First-principles data

At the SOGGA level, a neutral Se-on-Ag antisite (site 1 of 2) in Ag2CuAlSe4 in I-4 (32-atom cell, from the pure elements) (remark: doubtful: it includes the strain energy of another functional's geometry) shows a formation energy of 0.59 eV.
At the hybrid DFT (HSE06) level, K substituting for Ba in BaSrGe2 in Pmc21 (1 in 8) shows a density of states within about 0.4 eV of the Fermi level of 0.239 states/eV per atom.
At the mBEEF level, a (001)-oriented orthorhombic GeIrTi surface in Pnma, orthorhombic (7.3 Å film) (remark: doubtful: it includes the strain energy of another functional's geometry) shows a surface energy of 2.27 J/m2.
At the DFT (r2SCAN) level, a neutral Si-on-Ti antisite defect (site 1 of 2) in orthorhombic Si3Ti2V in Amm2, orthorhombic (36-atom cell) shows a density of states within about 0.4 eV of the Fermi level of 0.546 states/eV per atom.
At the hybrid DFT (HSE06) level, a neutral O vacancy defect (site 1 of 2) in rhombohedral AgBi2O6Ru in R3, rhombohedral (30-atom cell) shows a calculated widest gap near the Fermi level of 0.799 eV, a calculated gap between filled and empty levels of 0.799 eV, a net spin moment of the cell of 7 μB and a largest spin moment on one atom of 1.730 μB.
At the DFT-PBEsol level, a thin (100)-oriented layer of Ag8Au3 (about 9 Å thick ({510} on the underlying cubic axes), with Pd for the outermost Ag) shows a mean distance to the nearest neighbour of 2.776 Å, a height between the outermost atoms of 7.813 Å and a distance from a replaced site to the nearest atom of the rest of the film of 2.668 Å.
According to DFT (r2SCAN), a neutral Ru vacancy in ZrRuAu2 in P4/mmm (32-atom cell) has a mean outward shift of the defect site's first shell of neighbours of 0.015 Å and a largest shift of a host atom of 0.078 Å.
According to hybrid DFT (HSE06), Zr4IrRh2Co in Pm has a density of states within about 0.4 eV of the Fermi level of 0.450 states/eV per atom.
According to DFT (r2SCAN), tetragonal HfN5Nb4 in I4/m, tetragonal has a volume of 11.0 Å³/atom.
According to hybrid DFT (HSE06), a (100)-oriented tetragonal Ag5BrF4 surface in I4/m, tetragonal (3.9 Å film) has a mean distance to the nearest neighbour of 2.318 Å, a distance between the film's outermost nuclei of 3.325 Å and a shortest distance between two atoms of 2.206 Å.
At the MGGAC level, the (10-10) surface of Hf3IrAl3Si2 in P-62m (11.3 Å film) shows a work function of 3.74 eV.
At the HISS level, a (110)-oriented tetragonal GeP surface in I4mm, tetragonal (7.5 Å film) shows a density of states within about 0.2 eV of the Fermi level of 0.298 states/eV per atom.